When Ta2Ru2RhCo3 intermetallic [No. 12] is calculated with PET-OMat-S (machine-learned potential) (remark: without LO-TO splitting), the top zone-centre optical mode is 272 1/cm.
We ran r2SCAN on MnPtNi4 [Cmmm] (remark: without LO-TO splitting) and found that its top zone-centre optical mode is 265 1/cm.
We ran r2SCAN on MgGeP2O8 [No. 12] (+2% axial strain in the [001] direction) (remark: without LO-TO splitting) and found that its top zone-centre optical mode is 1246 1/cm.
When BaSrTa2N2Se4 [No. 107] is calculated with PBEsol (remark: without LO-TO splitting), the top zone-centre optical mode is 952 1/cm.
When C2INO [P-1] (on the lattice of C2BrNO) is calculated with SevenNet-0+D3(BJ) (machine-learned potential) (remark: doubtful: it relaxed to a cell whose proportions differ from the given one's by over 8%; without LO-TO splitting), the top zone-centre optical mode is 2153 1/cm.
We ran PBEsol on Ba2HgCu intermetallic [No. 160] (remark: without LO-TO splitting) and found that its top zone-centre optical mode is 136 1/cm.
We ran HSE06 on Ag2Ga2SSe3 [C2] (-0.8% biaxial strain in the (001) plane) (remark: without LO-TO splitting) and found that its top zone-centre optical mode is 345 1/cm.
When calcium iron oxide (Ca2FeO3) [No. 71] (using the Sr2FeO3 cell parameters) is calculated with r2SCAN (remark: doubtful; without LO-TO splitting), the top zone-centre optical mode is 533 1/cm.
We ran r2SCAN on AlPTeSe3 [No. 1] (remark: without LO-TO splitting) and found that its top zone-centre optical mode is 415 1/cm.
We ran r²SCAN+D3(BJ) on silicon(IV) fluoride (SiF4) [No. 217] (remark: without LO-TO splitting) and found that its top zone-centre optical mode is 980 1/cm.
When CuPt4 intermetallic [No. 87] is calculated with PBEsol (remark: without LO-TO splitting), the top zone-centre optical mode is 188 1/cm.
We ran GAM on AgIn3Sb2Te2 [No. 115] (remark: without LO-TO splitting) and found that its top zone-centre optical mode is 161 1/cm.